Computed values

Crystal & Case & Functional & Remark & Work function [eV] \\
\hline
Sn3S2Te4 & sheet & SCAN & doubtful & 5.25 \\